DFT results

Y<sub>5</sub>Co<sub>2</sub>Si in Fmmm, Cu at the Co position (site 1 of 2), 1 in 8
functional: HSE06 hybrid DFT
substitution energy: -0.89 eV

Sc<sub>5</sub>Si<sub>2</sub>Sb in Fmmm, Ti at the Sc position (9-fold site), 1 in 20
functional: HSE06 hybrid DFT
substitution energy: -0.20 eV